rev-vdW-DF2 run on Al(C2H5)3I* + Cu* → Al(C2H5)2I* + Cu(C2H5)* on θ-CuAl2(101) with mixed Al/Cu termination (remark: this method puts whole depositions too far uphill; a bond is so stretched that an adsorbate may be little more than its pieces) finished: reaction energy with each species adsorbed separately = -0.54 eV
RPBE//rev-vdW-DF2 run on CCH2CHCCCHCHC(ads) → CCHCHCCCHCHC(ads) + H(ads) on the Ir(100) surface (remark: not checked against measurements) finished: reaction energy with each species adsorbed separately = -0.06 eV
RPBE//r2SCAN+rVV10 run on hydroxylated monoclinic HfO2(-111), with 2.3 terminal OH and 2.3 bridging OH per nm², reaction O-H* + GeCl4 → O-GeCl3* + HCl (first ligand exchange), 1.31 nm² cell (remark: not checked against measurements; other bonds change too) finished: reaction energy from separated reactants to separated products = 0.72 eV, reaction energy ΔEr before product desorption, referenced to the separated reactants = 0.68 eV, E_des of the gas-phase product = 0.03 eV
RPBE//r2SCAN+rVV10 run on adsorbate-free Pt(111), reaction MoOCl4 → MoOCl3* + Cl* (dissociative adsorption), surface cell area 1.07 nm² (remark: not checked against measurements; its electronic state is in doubt; the path was followed in a higher electronic state) finished: energy of reaction, from isolated reactants to product = -0.34 eV
optB88-vdW//rev-vdW-DF2 run on the reaction Si3H8* → SiH3SiHSiH3* + H* on Mo/Si-terminated tetragonal MoSi2(110) (remark: not checked against measurements; an adsorbate has partly split) finished: reaction energy with each species adsorbed separately = -0.14 eV
HSE06-D3(BJ)//r2SCAN+rVV10 run on slab of AlN(10-10) with one NH2 adsorbed at each top-layer Al site and one H at each top-layer N site, etch step *Al + *NH2 + HCl(g) + H2O(g) → *Al-Cl + H2O(g) + NH3(g) (HCl turning NH2 into NH3, with H2O as the proton's relay), 0.93 nm² supercell (remark: not checked against measurements) finished: reaction energy from separated reactants to separated products = -1.00 eV, rxn energy (sep. reactants → sep. products, best site found) = -1.09 eV, reaction energy before product desorption (relative to isolated reactants) = -1.89 eV, energy cost of releasing both volatile products from the surface into the gas phase = 0.90 eV
r2SCAN+rVV10//rev-vdW-DF2 run on elementary step HCOOH* + I* ⟶ HCOO* + HI* on I-precovered Mo(321) at 5.4 I per nm², 1.11 nm² surface supercell (remark: not checked against measurements; the layer rearranges into a higher form than its reference, and a lower one may exist) finished: reaction energy with each species adsorbed separately = 0.60 eV
r2SCAN+rVV10//rev-vdW-DF2 run on Al(CH3)2Cl* + ZrF4* → Al(CH3)2ClF* + ZrF3* on the Al-terminated (110) surface of D0₂₃ ZrAl3 (remark: this method puts whole depositions too far uphill) finished: reaction energy with each species adsorbed separately = 0.70 eV
r2SCAN+rVV10//rev-vdW-DF2 run on reaction H2* + Cl* → HCl* + H* on Ru/Si-terminated CsCl-type RuSi(110) precovered with 8.2 Cl per nm², 0.97 nm² surface supercell (remark: not checked against measurements; the layer rearranges into a higher form than its reference, and a lower one may exist; the surface itself rearranges; the layer rearranges into a lower form than its reference; the layer has a lower arrangement that the search missed; the search may have missed a lower arrangement of the layer) finished: reaction energy with each species adsorbed separately = -0.04 eV
r2SCAN+rVV10 run on α-cristobalite SiO2(101) with 4.9 single silanols per nm², reaction O-AlMe(OiPr)* + N2H4 → O-Al(OiPr)(NHNH2)* + CH4 (co-reactant's ligand exchange; following O-H* + AlMe2(OiPr) → O-AlMe(OiPr)* + CH4; the grafted Al is bonded to one O and one OH of the surface), 1.63 nm² cell (remark: not checked against measurements) finished: reaction energy from separated reactants to separated products = -0.70 eV, E_rxn at the preferred site among those considered (non-interacting reactants to non-interacting products) = -1.20 eV, reaction energy ΔEr before product desorption, referenced to the separated reactants = -0.86 eV, E_des of the gas-phase product = 0.16 eV
rev-vdW-DF2 run on the reaction SiHN(CH3)2* → SiN(CH3)2* + H* on Sc/Si-terminated ScSi(010) (axes c < a < b) (remark: not checked against measurements) finished: reaction energy with each species adsorbed separately = -0.15 eV
r2SCAN on r2SCAN+rVV10 geometries run on amorphous InGaZnO4, reaction In-O + HF → In-F + H-O of one molecule with one In-O bond, at one 2.26 Å bond picked as typical, with the attacked In bonded to 6 O, and the leaving O to 2 Zn and 2 In at angles of 90°, 99° and 132° to the bond (remark: the same calculation in r2SCAN+rVV10 missed its lab check on reaction energies; a learned potential made the glass; other bonds change too; the search is unsure in glasses with a metal; the molecule falls apart with no barrier) finished: energy of the product minus that of the free molecule plus the empty glass = 0.35 eV
rev-vdW-DF2 run on SiClOC(CH3)(CHC(CH3)(O))* → SiOC(CH3)(CHC(CH3)(O))* + Cl* on Co/Si-terminated CoSi2(110) (remark: not checked against measurements) finished: reaction energy with each species adsorbed separately = 0.48 eV
RPBE//r2SCAN+rVV10 run on Ge(001)-(2×1):H surface, apart from the reacting sites, reaction Si2H5* + H* → SiH2* + SiH4(g) (elimination from an adsorbed fragment; the group's SiH3 leaves with the other site's H, and its Si atom bonds to that site) at neighbouring atoms of two dimers in one row (Ge-Si2H5 and Ge-H), surface cell area 2.56 nm² (remark: not checked against measurements) finished: energy change of reaction, final state = separated products = 0.69 eV, pre-desorption reaction energy (to adsorbed products) = 0.85 eV, desorption energy of the gas-phase product = -0.16 eV
rev-vdW-DF2 run on the reaction Ti(CH3)2Cp2* → Ti(CH2)(CH3)Cp2* + H* on Si/Ti-terminated C54-TiSi2(131) (axes a < b < c) (remark: this method puts whole depositions too far uphill; an adsorbate's ring lies on the surface, and has nearly left its metal) finished: reaction energy with each species adsorbed separately = -0.13 eV
HSE06-D3(BJ)//r2SCAN+rVV10 run on amorphous Si3N4 with 4.3 F and 4.3 NH per nm², etch step F2(g) → F (on a further H) + F (on a further Si), with the surface's N-Si and Si-N and N-H and Si-N parted, which frees HF, with the surface's N-Si, N-Si and N-N formed (the first reaction of F2 near the Si-N back bond (to *NH) of (*N)2(*NH)SiF), at a site with one Si that starts bonded to F at 1.59, N at 1.69, N at 1.80 and N at 1.84 Å, 1.16 nm² cell (remark: not checked against measurements; its edge-sharing tetrahedra may be unusually reactive; one patch of a glass that a learned potential made; one site of one small amorphous model; other bonds change too; the surface is metastable, as it has a lower form) finished: ΔE_rxn from isolated reactants to product = -3.47 eV